First-principles data

compound & system & theory & remark & optical effective mass along c (undoped host with as many holes in rigid bands) [m_e] & optical effective mass perpendicular to c (undoped host with as many holes in rigid bands) [m_e] \\
\hline
Si3Ge (P-4m2) with B on 1.56% of the Ge sites (1.9×10²⁰ cm⁻³) & ordered alloy, periodic array of neutral dopants, at the undoped r2SCAN lattice, no spin-orbit coupling & TASK on r2SCAN geometries & the same calculation in HSE06 missed its lab check & 0.283 & 0.288 \\